Formula	Space group	System	Method	Remark	Result
NbRh	P4/mmm, no. 123	-	r²SCAN	-	density of states within about 0.4 eV of the Fermi level 0.811 states/eV per atom
PdCu4In	F-43m, no. 216	Sn-on-In substitution, 1 in every 4 substituted	r2SCAN+SOC	-	substitution energy 0.34 eV
Ti2Pt9Zn	P4/mmm	Ir substituting for Pt (site 4 of 4), 1 in 18	GGA-PBEsol	-	lattice constant a 3.889 Å; lattice constant c 11.62 Å; mean distance from the doped site to its 12 nearest neighbours 2.726 Å; change in volume per atom -0.293 %
Ti7CuAl6	P2/m, no. 10	neutral Ti vacancy defect (site 2 of 4), 28-atom supercell	r2SCAN+rVV10	-	density of states within about 0.4 eV of the Fermi level 0.855 states/eV per atom
Y2Sc2AlN5 (110) surface	C2/m, no. 12	slab thickness = 12.1 Å	r²SCAN	-	ionization energy 3.01 eV
LaMnIn5	P4/mmm, no. 123	-	BEEF-vdW	-	density of states within about 0.4 eV of the Fermi level 0.621 states/eV per atom; spin polarisation near the Fermi level -27.40 %; largest spin moment on one atom 3.015 μB
CaY3Al8	R3m	Ni substituting for Al (site 3 of 4), 1 in 32	HSE	-	density of states within about 0.4 eV of the Fermi level 0.462 states/eV per atom
TaV2W2Si10	I4/mmm, no. 139	-	PET-MAD-S 1.6 (machine-learned potential)	-	formation energy -0.36 eV per atom
Lu2CAt2	P-3m1, no. 164	two-dimensional (2D) nanosheet, 1-layer	HSE06+D3	-	electron affinity 3.96 eV
HgZn4SeTe4	R3m, no. 160	-	HSE	-	formation energy -0.56 eV per atom
LaScNiP2	P6_3mc, no. 186	-	MACE-MPA-0 (machine-learned potential)	-	elastic constant C44 66.64 GPa; Poisson's ratio (Hill average) 0.264; longitudinal speed of sound in a polycrystal 5.900 km/s; transverse speed of sound in a polycrystal 3.339 km/s; elastic Debye temperature 414.5 K
Co2Pd3Pt5Cu6	P1, no. 1	-	HSE	-	density of states within about 0.4 eV of the Fermi level 0.377 states/eV per atom; spin polarisation near the Fermi level -7.19 %; largest spin moment on one atom 2.456 μB
Au4SnSiSb2	Imma, no. 74	-	HSE	-	volume 21.6 Å³ per atom
Ni5AuInCo	Immm	-	RPA@PBEsol	doubtful: it includes the strain energy of another functional's geometry	energy of mixing from Ni5AuIn2 and Ni5AuCo2 in the I4/mmm structure 72.39 meV/atom
Ca2VIr3	P6_3/mmc, no. 194	Mo-on-vanadium substitution, 1 in every 6 substituted	vdW-DF-C09	-	density of states within about 0.4 eV of the Fermi level 0.704 states/eV per atom
NaGeP	P63mc	(11-20) surface, 5.4 Å film	HSE	-	calculated band gap 1.50 eV
Co3PtCu3	R3m	(11-20) surface, 3.8 Å film	GGA-PBEsol	-	magnetic moment 0.83 μB per atom
BaSr2Ga2Si2	-	(010) film, about 12 Å thick (on the ordered crystal's own axes), with Ca for the outermost Ba	r²SCAN	-	density of states within about 0.2 eV of the Fermi level 0.439 states/eV per atom
Y2Pt4InAl (10-10) surface	P-3m1, no. 164	slab thickness = 3.8 Å	r²SCAN	-	mean distance to the nearest neighbour 2.633 Å; distance between the film's outermost nuclei 2.397 Å; shortest distance between two atoms 2.607 Å
GdRu3B2	P6/mmm, no. 191	neutral Gd vacancy defect, 36-atom supercell	r²SCAN	-	density of states within about 0.4 eV of the Fermi level 0.668 states/eV per atom; spin polarisation near the Fermi level 28.33 %; net spin moment of the cell 28.53 μB; largest spin moment on one atom 6.866 μB
Sc2TaBC	C2, no. 5	-	GGA-PBEsol	-	volume 15.0 Å³ per atom
Ti4CuGa5 (110) surface	P4/m, no. 83	slab thickness = 8.8 Å	HSE	-	work function 3.50 eV
Y4Au5In	P4/mmm	(110) surface, 7.5 Å film	r²SCAN	doubtful	density of states within about 0.2 eV of the Fermi level 0.631 states/eV per atom
bct In	-	-	r²SCAN	-	density of states within about 0.4 eV of the Fermi level 0.398 states/eV per atom